First-principles data

[MACE-MPA-0 (machine-learned potential)] Co2MoVP4 (space group P-6m2), uniaxial strain ε = +3% along [0001]: volume per atom = 13 A^3/atom